[r2SCAN ΔSCF on r2SCAN+rVV10 geometries] amorphous Ta₂O₅ bearing 4.7 OH groups per square nanometer, Zr atom (in C6H18N3Zr; bonded to 3 N, and to 2 O of the surface) of the adsorbed product of the step O-H* + Zr(NMe2)4 → O-Zr(NMe2)3* + HNMe2, coverage 0.79 × 10¹⁴ cm⁻² (remark: not checked against measurements; one small patch, and a learned potential made the glass; the surface is metastable, as it has a lower form; the product may have lower forms; less sure for a transition metal in a compound): core-level Zr 3d5/2 binding-energy shift (relative to Zr bonded to 4 N in gaseous Zr(NMe2)4) = 0.10 eV, initial-state part of the Zr 3d5/2 shift (relative to Zr bonded to 4 N in gaseous Zr(NMe2)4) = 0.92 eV, final-state (screening) part of the Zr 3d5/2 shift (relative to Zr bonded to 4 N in gaseous Zr(NMe2)4) = -0.82 eV
[PBE0-D3(BJ)//ωB97X-D3(BJ)] the gas-phase dissociative electron attachment e⁻ + Se(NH2)(NHtBu) → Se(NH2) + NHtBu⁻ (remark: not checked against measurements): thermochemical threshold energy at 0 K = 1.50 eV
[HSE06-D3(BJ)//r2SCAN+rVV10 with a ωB97M-V cluster correction] α-quartz SiO2(0001) with 9.7 geminal silanols per nm², etch step (*O)2SiF2 + HF(g) + MeOH(g) → (*O)SiF3 + *OH + CH3OH(g) (HF breaking the Si-O back bond, with MeOH as the proton's relay), 1.44 nm² cell (remark: not checked against measurements; a better way to the gas may need less): desorption energy of the gaseous product = 0.47 eV
[PBEsol ΔSCF on r2SCAN geometries] monoclinic hafnium(IV) oxide, Sr–S defect pair (Sr_Hf–S_O), charge -2, on the O site with 3 Hf at 2.04 to 2.14 Å, atom: Hf with 6 O at 2.03 to 2.23 Å and 1 S at 2.42 Å, 2.4 Å from the defect (remark: such values missed their lab check, which had only other elements; the frozen core may make Hf's shifts 10 to 20% too large): core-level Hf 4f binding-energy shift (relative to the perfect crystal) = -0.68 eV
[DFT-HSE06] sapphire (aluminum(III) oxide), Zn–Y defect pair (Zn_Al–Y_Al), charge 0, spin 1/2, about C1 symmetry, nucleus: O with 3 Al at 1.87 to 1.98 Å, with the most spin: isotropic ¹⁷O hyperfine coupling a = -50.8 MHz, axial ¹⁷O hyperfine coupling b (A∥ = a + 2b) = -109 MHz, quadrupole coupling eQVzz/h of ¹⁷O = -11.1 MHz, field-gradient asymmetry η = 0.24, net spin on the atom (in its Voronoi cell) = 0.674 electrons, net s spin on the atom (in its PAW sphere) = 0.011 electrons
[DD-PBE0 on HSE06 geometries] hexagonal lanthanum sesquioxide in P3̄m1, Zr–N defect pair (Zr_La–N_O), charge +1, spin 1/2, on the O site with 6 La at a mean 2.73 Å, about C1 symmetry, nucleus: La with 6 O at 2.36 to 2.76 Å and 1 N at 2.81 Å, 2.81 Å from the atom with the most spin (remark: this charge is never the stable one): net spin on the atom (in its Voronoi cell) = 0.013 electrons
[r2SCAN+rVV10] clean Co(0001) surface, C atom (bonded to H, 2 C and Mo; C-C 1.40 to 1.42 Å, C-Mo 2.35 Å; one of 6 alike) of intact adsorbed Mo(C6H6)2, coverage 1.19 × 10¹⁴ cm⁻² (remark: partly dissociated, with a bond stretched by over 18%): bond length C-H = 1.08 Å, height above the adsorbate-free surface's top heavy atom = 3.2 Å
[HSE06 at r2SCAN's lattice] cubic scandium sesquioxide in Ia3̄, H–vacancy defect pair (Hᵢ–v_O), C1-symmetric defect with net charge 0 (remark: the H fills the vacancy): mean distance from H to 2 Sc neighbours (for the defect's H) = 2.097 Å